1. GeScSbTe4, 2D sheet: DFT (r2SCAN) (remark: doubtful) electron affinity 3.3 eV
2. Gd3WO6Cl3 (P63/m, No. 176): PBE+U calculated gap between filled and empty bands at the mesh's k-points, which can be wider than the band gap (0 if under 0.1 eV) 3.43 eV